DFT results

InGaZnO4 (R3m); DFT-PBE (remark: doubtful: it includes the strain energy of another functional's geometry); energy of formation -1.6 eV per atom
GdNiGa2 (Cmmm); PET-OMat-S (machine-learned potential); energy of formation -0.6 eV per atom
In3GaP4 (Pmmm); PET-MAD-S 1.6 (machine-learned potential); energy of formation 0.2 eV per atom
MgCdTe2 (I-42d); DFT-PBE; energy of formation -0.7 eV per atom
6H-SiC (P63mc), P63mc (form 2) before relaxation; revTPSS (remark: doubtful: it includes the strain energy of another functional's geometry); energy of formation -0.4 eV per atom [experiment: formation enthalpy = -65.2 kJ/mol, or -0.338 eV/atom (6H, 298 K)]
HfV (P-6m2); DFT-PBEsol; energy of formation 0.4 eV per atom
Al2InGaSe6 (P-3m1); DFT-PBE; energy of formation -0.5 eV per atom
Ga6AlP4As3 (R3m); MACE-MPA-0 (machine-learned potential); energy of formation -0.4 eV per atom